Simulation summary

According to PBE0-D3(BJ)//ωB97X-D3(BJ), the gas-phase dissociative ionization e⁻ + CoH → Co + H⁺ + 2 e⁻ (remark: not checked against measurements; the double hybrid and the other functionals disagree) has a thermodynamic threshold energy at 0 K of 16.13 eV.